Calculations on Li5PS in P4/mmm, No. 123 (uniaxial [001] strain of +1.6%, laterally clamped) with DFT-PBEsol yield a strain energy per atom of 0.789 meV atom⁻¹ and a uniaxial normal stress (compression negative) of 1.129 GPa.
With DFT-PBEsol, we obtain for SrNiF6 in R-3m (-1.5% biaxial strain in the (11-20) plane) a strain energy per atom of 1.987 meV atom⁻¹ and a half-trace of the in-plane stress tensor (compression negative) of -1.839 GPa.
With r2SCAN+D3(BJ), we obtain for monoclinic indium monoselenide ([010], [100] shear strain component = +3.38%) a strain energy per atom of 2.366 meV atom⁻¹ and a shear stress component of 0.832 GPa.
With DFT-PBEsol, we obtain for L12 TiPd3 in Pm-3m, No. 221 (+1.5% strain applied along the [111] axis) a strain energy per atom of 3.125 meV atom⁻¹ and a uniaxial normal stress (compression negative) of 4.570 GPa.
With PET-OMat-S (machine-learned potential), we obtain for rock-salt SnTe in Fm-3m (+2% biaxial strain in the (111) plane, other dimensions held) a strain energy per atom of 6.629 meV atom⁻¹ and a half-trace of the in-plane stress tensor (compression negative) of 1.490 GPa.
Calculations on SnBi2Se2Te2 in R3m, No. 160 (under biaxial strain of +1.6% in the (0001) plane, other dimensions fixed) with GFN1-xTB (tight binding) yield a strain energy per atom of 5.748 meV atom⁻¹ and a half-trace of the in-plane stress tensor (compression negative) of 2.033 GPa.
Calculations on ordered Mg0.4Zn0.6O in I4/mmm, No. 139 (biaxially strained by +2% in the (001) plane) with rigid-ion Morse (force field) yield a strain energy per atom of 7.001 meV atom⁻¹ and a half-trace of the in-plane stress tensor (compression negative) of 5.769 GPa.
Calculations on VSe in P63/mmc (-2% uniaxial strain along [0001]) with MACE-MPA-0 (machine-learned potential) (remark: not the ground state) yield a strain energy per atom of 1.189 meV atom⁻¹ and a uniaxial normal stress (compression negative) of -1.026 GPa.
Calculations on Cd2HgZnS4 in R3m, No. 160 (+1% strain applied along the [1-100] axis) with vdW-DF-C09 yield a strain energy per atom of 0.305 meV atom⁻¹ and a uniaxial normal stress (compression negative) of 0.415 GPa.
Calculations on K2NiF4-type Ca2SiO4 in I4/mmm (+0.8% uniaxial strain along [110]) with DFT-r2SCAN yield a strain energy per atom of 0.641 meV atom⁻¹ and a uniaxial normal stress (compression negative) of 2.397 GPa.
With r2SCAN+D3(BJ)+SOC, we obtain for CdI2-type hafnium diselenide (biaxially strained by -1.2% in the (0001) plane) a strain energy per atom of 3.427 meV atom⁻¹ and a half-trace of the in-plane stress tensor (compression negative) of -1.853 GPa.
Calculations on ordered Mg0.5Zn0.5O in R3m, No. 160 (biaxially strained by -1% in the (0001) plane) with DFT-PBEsol yield a strain energy per atom of 2.272 meV atom⁻¹ and a half-trace of the in-plane stress tensor (compression negative) of -2.557 GPa.
With SevenNet-l3i5 (machine-learned potential), we obtain for Ba2MgIn3 in Cm, No. 8 (biaxially strained by -1.5% in the (001) plane) a strain energy per atom of 2.374 meV atom⁻¹ and a half-trace of the in-plane stress tensor (compression negative) of -0.759 GPa.
Calculations on TaNb4Mo in Cmmm, No. 65 (-2% strain applied along the [100] axis) with PET-OMAD-S (machine-learned potential) yield a strain energy per atom of 3.064 meV atom⁻¹ and a uniaxial normal stress (compression negative) of -2.947 GPa.
With DFT-PBEsol, we obtain for Pb6SSe5 in C2/m, No. 12 (biaxially strained by -0.5% in the (100) plane) a strain energy per atom of 0.328 meV atom⁻¹ and a half-trace of the in-plane stress tensor (compression negative) of -0.377 GPa.
With DFT-PBEsol, we obtain for CaC2N2Se2 in C2/c, No. 15 (+3.6% strain applied along the [010] axis) a strain energy per atom of 2.281 meV atom⁻¹ and a uniaxial normal stress (compression negative) of 1.102 GPa.